Simulation summary

ZrIrCoAl [No. 216] by HSE12s → total magnetic moment per atom 0.25 μB/atom
B2PAs [No. 115] by DFT-LDA → calculated lowest direct band-gap energy E_dir 1.332 eV
TiS2 (titanium disulfide) [No. 12], on the lattice of ZrS2 by HSE12 → calculated lowest direct band-gap energy E_dir 1.341 eV
Ta3Co5 [No. 65] by r2SCAN+rVV10 → volume 12.8 Å³/atom
LiSi2P3 [No. 44] by rev-vdW-DF2 → harmonic mean of the directional hole effective masses 0.618 mₑ, G_H 37.04 GPa, polycrystalline Young's modulus (Hill) 93.57 GPa, Poisson's ratio (Voigt–Reuss–Hill average) 0.263, longitudinal wave speed c_L in a polycrystal 7.153 km s⁻¹
TiMo3 [No. 71] by r²SCAN → formation energy per atom -0.14 eV atom⁻¹
Mg4AuCu3 [No. 123] by PET-MAD-S 1.6 (machine-learned potential) → formation energy per atom -0.21 eV atom⁻¹
Zr2GeAsTe2 [No. 115] by vdW-DF3-opt1 → volume 21.7 Å³/atom